Calculated properties

At the r2SCAN+D3(BJ)-ATM level, trigonal SrV₂PdO₈ [P3̄] shows a computed band gap Eg of 2.2 eV.
Experimentally, Y2O3 (Ia-3) has a band gap of 5.6 eV (approximate value). At the DD-PBE0 level, monoclinic yttrium(III) oxide shows a computed band gap Eg of 6.3 eV.
According to r2SCAN50, half-Heusler NbIrGe (under uniaxial strain of +1.5% in the [111] direction) has a computed band gap Eg of 3.6 eV.
When HgO (Pnma) is measured, the band gap is 2.2 eV. At the PBEsol+U level, rhombohedral mercury oxide (HgO) [R3m] shows a computed band gap Eg of 0.0 eV.
According to hybrid DFT (HSE06), rhombohedral Cu₅Ge [R32] (biaxially strained by +2.4% in the (0001) plane) has a computed band gap Eg of 0.0 eV.
According to hybrid DFT (HSE06), rhombohedral AgCuAl₄ [R3̄m] has a computed band gap Eg of 0.0 eV.
According to HSEsol, Ga2AlP2Sb [I-4m2] has a computed band gap Eg of 1.2 eV.
According to r2SCAN+D4, rhombohedral Sr₆Ca₂N₄Se [R3m] (+1.6% equibiaxial strain in (0001), other strain components zero) has a computed band gap Eg of 0.5 eV.
At the hybrid DFT (HSE06) level, tetragonal Ti₄PtCu [P4/mmm] shows a computed band gap Eg of 0.0 eV.
According to HSE06+D3(BJ), tetragonal Bi₃S₃O₂ [I4/mmm] has a computed band gap Eg of 0.8 eV.
At the DD-r2SCANH level, BaAu2SiTe3Se [P1] (+1.6% uniaxial strain along [100], other dimensions held) shows a computed band gap Eg of 1.8 eV.
At the HSE12s level, rhombohedral Ga₅PN₃Sb [R3m] shows a computed band gap Eg of 0.0 eV.